Computed values

Crystal  Case  Functional  Remark  Result
interstitial N at the coincidence interface of B20 CoSi(001) with Ru(0001)  one solute atom per 0.96 nm², matched at 5:15 surface cells, rotated by 11.6°, Ru strained by 2.5% and -1.4%  r²SCAN  not checked against measurements; an idealized interface, with no sites tried inside the Ru; the host has moments that may be an artifact; the interface was relaxed in a higher electronic state; the conductor would break within itself first  free-surface segregation energy from an interstitial site in bulk CoSi (negative if bound) (solute on the Ru fracture surface) -4.18 eV
interstitial N at the coincidence interface of B20 CoSi(001) with Ta-terminated WC-type TaN(0001)  one solute atom per 1.54 nm², matched at 8:21 surface cells, rotated by 0°, TaN strained by -0.5% and -1.5%  r²SCAN  not checked against measurements; an idealized interface, with no sites tried inside the TaN; the host has moments that may be an artifact; the interface was relaxed in a higher electronic state; the conductor would break within itself first  free-surface segregation energy from an interstitial site in bulk CoSi (negative if bound) (solute on the TaN fracture surface) -5.71 eV
interstitial O at the coincidence interface of B20 CoSi(001) with N-terminated TiN(111)  one solute atom per 1.15 nm², matched at 6:15 surface cells, rotated by 0°, TiN strained by 1.5% and -2.4%  r²SCAN  not checked against measurements; an idealized interface, with no sites tried inside the TiN; may not be fully relaxed; the host has moments that may be an artifact; the interface was relaxed in a higher electronic state  free-surface segregation energy from an interstitial site in bulk CoSi (negative if bound) (solute on the TiN fracture surface) -1.94 eV
interstitial C at the coincidence interface of B20 CoSi(001) with bcc Ta(110)  one solute atom per 1.15 nm², matched at 6:15 surface cells, rotated by 1°, Ta strained by 2.7% and -3.2%  r²SCAN  not checked against measurements; an idealized interface, with no sites tried inside the Ta; the host has moments that may be an artifact; the interface was relaxed in a higher electronic state; the conductor would break within itself first  free-surface segregation energy from an interstitial site in bulk CoSi (negative if bound) (solute on the CoSi fracture surface) -2.76 eV
interstitial H at the coincidence interface of B20 CoSi(001) with two sheets of graphene  one solute atom per 0.77 nm², matched at 4:15 surface cells, rotated by 15°, graphene strained by 0.8% and -3%  r2SCAN+rVV10  not checked against measurements; an idealized interface, with no sites tried inside the graphene; may not be fully relaxed; the host has moments that may be an artifact; the interface was relaxed in a higher electronic state  free-surface segregation energy from an interstitial site in bulk CoSi (negative if bound) (solute on the graphene fracture surface) 0.62 eV